Computed values

Formula; Space group; Case; Method; Remark; Electronic density of states near the Fermi level (within about 0.4 eV) [states/eV per atom]
Pd-Ag compound PdAg8; No. 139; neutral Ag_{i}, 27-atom simulation cell; HSE06 hybrid DFT; doubtful; 0.182